PtNi3Si4 in Pmc21, +1% uniaxial strain along [100] by DFT-PBE -> volume per atom 13.0 Å³ per atom
SrSnS3 in R3m, at 3 GPa by rev-vdW-DF2 -> volume per atom 22.9 Å³ per atom
cubic AsTe in Fm-3m by DFT-r2SCAN -> volume per atom 25.7 Å³ per atom
trigonal TiMoN2 in P-3m1, under an applied pressure of 7.5 GPa by SevenNet-l3i5 (machine-learned potential) -> volume per atom 9.8 Å³ per atom